Computed values

According to HSE06, a neutral Hf-on-Al antisite in Hf3Rh2NiInAl2 in Cm (27-atom cell) has an electronic density of states near the Fermi level (within about 0.4 eV) of 0.298 states/eV per atom.

At the HSE06 level, the (11-20) surface of CsHgInCl6 in P312 (10.1 Å film) shows a surface energy of 0.08 J/m².

According to WC, Ag2Au2Sn in Cm has an electronic density of states near the Fermi level (within about 0.4 eV) of 0.279 states/eV per atom.

According to HISS+SOC, the (010) surface of Ca2MgWO6 in P21/c (5.6 Å film) has a computed smallest valence-to-conduction band gap at the same k-point of 5.036 eV.

At the BLYP level, the (10-11) facet of triiron aluminide (Fe3Al) in P63/mmc (film thickness 9.0 Å) shows a computed E_gap of 0.00 eV. Experiment gives bulk Fe3Al (Fm-3m) a band gap of 0 eV (metallic, no gap).

According to HSE06, Ti2ZnO(110) in Cmcm (film thickness 8.7 Å) (remark: doubtful: it includes the strain energy of another functional's geometry) has a surface energy of 1.76 J/m².

At the HSE06 level, PdCo2NiGe2(11-20) in P3m1 (film thickness 6.0 Å) shows an electronic density of states near the Fermi level (within about 0.2 eV) of 0.253 states/eV per atom, a near-E_F spin polarization of -0.41 % and a maximum atom-resolved spin moment of 1.920 Bohr magnetons.

According to PBEsol, a substitutional niobium impurity at the tungsten site (next to 8 V) in V5W4 in P-3m1 (1 in every 16 substituted) has an electronic density of states near the Fermi level (within about 0.4 eV) of 1.011 states/eV per atom.

At the r²SCAN level, Ba2AuCu in R3m shows a unit-cell edge length a of 4.617 Å, a unit cell dimension c of 24.92 Å, a calculated density of 5.796 g/cc, a mean distance to the closest neighbouring atom of 3.016 Å and a minimum nearest-neighbour distance of 2.665 Å.

According to r²SCAN+D3(BJ)-ATM, the (100) facet of baryte (barium sulfate) (film thickness 4.4 Å) has an ionization potential (IP) of 6.93 eV.

According to HSE06, InGaSb2(010) in Pmc21 (film thickness 7.7 Å) has an E_vac − E_CBM of 3.81 eV.

According to r²SCAN, Zn substituting for Ga in Fe5Ga in C2/m (1 in 4) has a unit-cell edge length a of 3.992 Å, a unit-cell parameter b of 11.94 Å, a unit cell dimension c of 3.035 Å, an avg. dopant–NN distance (14 neighbors) of 2.673 Å and a change in average atomic volume of -0.387 %.

According to PBEsol, Fe2Pd4Se3S in Cm has an average distance from Se to its 7 nearest neighbors of 2.560 Å and an average distance from S to its 7 nearest neighbors of 2.492 Å.

At the HSE06 level, a neutral platinum-site vacancy (site 2 of 3) in Mg2Pt5Au in Pbam (pure-element reservoirs, 32-atom supercell) (remark: doubtful: it includes the strain energy of another functional's geometry) shows an E_f of 1.74 eV.

At the r²SCAN level, ZrTi3Fe4H4 in Fmm2 (remark: doubtful: the cells may be in different spin or electronic states, so their differences needn't come from the stated change) shows a calculated density of 6.562 g/cc.

At the PBEsol level, Rb2SbSnH in P21/m shows a harmonic mean of the directional hole effective masses of 0.335 m_e.